Simulation summary

- Mg$_2$Pd (I4/mmm): r2SCAN+SOC E$_f$ -0.5 eV/atom
- LaCrSi$_2$ (Cmcm): DFT-r2SCAN (remark: not the ground state) E$_f$ -0.5 eV/atom
- beta-calcium nitride: DFT-PBEsol E$_f$ -0.9 eV/atom; vs expt.: Ca3N2 (Ia-3): formation enthalpy = -103.2 kcal/mol
- Cs$_3$RbAg$_2$Bi$_2$ (Pm): DFT-HSE06 E$_f$ -0.4 eV/atom
- TiRh$_2$Al (P4/mmm): PET-MAD-S 1.6 (machine-learned potential) (remark: doubtful: it relaxed to a cell whose proportions differ from the given one's by over 8%) E$_f$ -1.0 eV/atom
- EuCu$_2$Sn$_2$ (C2/m): DFT-r2SCAN E$_f$ -0.4 eV/atom
- SrCa2In3Bi6 (C2/m): vdW-DF-cx E$_f$ -0.5 eV/atom
- La$_3$As$_2$Bi (P$\bar{3}$m1): DFT-r2SCAN E$_f$ -1.6 eV/atom
- Y$_6$In$_3$PN$_2$ (C2/m): DFT-PBEsol E$_f$ -1.1 eV/atom
- Sc$_2$SnAs (R$\bar{3}$m): DFT-r2SCAN E$_f$ -1.1 eV/atom
- In$_3$Ga$_2$Al$_2$N$_7$ (I$\bar{4}$m2): vdW-DF3-opt1 E$_f$ -0.6 eV/atom
- TaRuIrCu (Pmmm): PET-OMat-S (machine-learned potential) E$_f$ -0.3 eV/atom
- Sr2CdAsSb (Cmc21): DFT (LDA) E$_f$ -0.9 eV/atom
- CsRbS (R$\bar{3}$m): PBEsol+D3(BJ) E$_f$ -1.2 eV/atom
- Ta$_2$Ti$_2$CN (P3m1): DFT-r2SCAN E$_f$ -1.0 eV/atom
- CdZn$_2$S$_3$ (R3m): DFT-PBEsol E$_f$ -0.7 eV/atom
- Ge$_6$SiO$_8$ (F$\bar{4}$3m): MACE-MPA-0 (machine-learned potential) E$_f$ -1.6 eV/atom
- AgCu (Pm$\bar{3}$m): SCAN E$_f$ 0.1 eV/atom
- K$_2$Tl$_3$InBr$_6$ (C2): PET-OMat-S (machine-learned potential) E$_f$ -1.3 eV/atom
- ScZnIn2 (P4/mmm): DFT-HSE06 E$_f$ -0.4 eV/atom
- SrAu$_2$Ga (R$\bar{3}$m): DFT-HSE06 E$_f$ -0.6 eV/atom
- AlSiO3 (P-31m): PBEsol+D3(BJ) (remark: doubtful: it includes the strain energy of another functional's geometry) E$_f$ -2.7 eV/atom
- PtMnTe$_4$ (P2/m): N12 (remark: not the ground state; doubtful: it includes the strain energy of another functional's geometry) E$_f$ -0.2 eV/atom
- In8P5Sb3 (Pm): DFT-PBEsol E$_f$ -0.1 eV/atom